First-principles data

DFT (r2SCAN) run on Cs11La13N2Se3S20 (space group Pm) finished: bulk modulus = 36 GPa
DFT (r2SCAN) run on ScPd6Sn (space group P4/mmm) finished: energy of formation = -0.7 eV/atom
DFT (r2SCAN) run on FePd3In (space group Cmmm) finished: calculated band gap = 0.0 eV
r2SCAN+rVV10 run on Os2VGe (space group Fm-3m) finished: bulk modulus = 299 GPa
DFT (r2SCAN) run on (2-1-14)-oriented Ba21OSe6S8F12 surface (space group P-31m) finished: adsorption energy of whole H2 in r2SCAN = -0.14 eV
DFT (r2SCAN) run on KCa2La2Fe2TiSbO12 (space group P-1) finished: volume = 14 Å³/atom
hybrid DFT (HSE06) run on HfTeS (space group Pnma) finished: calculated least direct gap = 0.39 eV, calculated band gap with spin-orbit coupling = 0.31 eV
DFT (r2SCAN) run on CrTi4N5 (space group I4/mmm) finished: volume = 9 Å³/atom
DFT (r2SCAN) run on (11-20)-oriented KSnP surface (space group P63mc) finished: surface energy = 0.5 J/m2
DD-RSH-CAM with spin-orbit coupling run on Ca3AlAs3 (space group Pnma) finished: calculated band gap = 1.4 eV
DFT (PBEsol) run on In6Zr9N13 (space group P-3m1) finished: energy of formation = -1.2 eV/atom
DFT (r2SCAN) run on Ca4PoSe3 (space group R-3m) finished: volume = 28 Å³/atom
DFT (r2SCAN) run on (110)-oriented Sm5NiBi2 surface (space group I4/mcm) (remark: perhaps lowered by a distortion) finished: surface energy = 0.8 J/m2
r2SCAN+rVV10 run on KTh2Ga2Ge2N2 (space group R-3m) finished: volume = 23 Å³/atom
the study of a defect in HSE06 (with r2SCAN's lattice and size correction) run on SrNdGaO4 (space group P21/c), hafnium substituting for gallium (Hf_Ga) (remark: 4f levels left out) finished: defect's acceptor level by HSE06, above the valence-band top = 4.39 eV, defect's deepest level by HSE06, from the nearer band edge = 1.01 eV, Hf's donor level below the conduction-band bottom, by HSE06 = 1.01 eV
r2SCAN+rVV10 run on ZnBe2O3 (space group Cmc21) finished: density = 4.47 g/cm³, energy above competing phases = 17 meV/atom, cohesive energy = 5.55 eV/atom